Simulation summary

At the r2SCAN+rVV10 level, 2H-WS2:N (P63/mmc, [N] = 3.7×10²⁰ cm⁻³, 1% of S sites) (bulk layered crystal, periodic array of neutral dopants, at the undoped r2SCAN+rVV10 lattice, site symmetry 3m) (remark: not checked against measurements) shows an avg. NN bond length at the N atom of 2.021 Å, an off-site displacement of the nitrogen atom of 0.57 Å and an average first-nearest-neighbor (1NN) distance at the host site prior to substitution of 2.409 Å.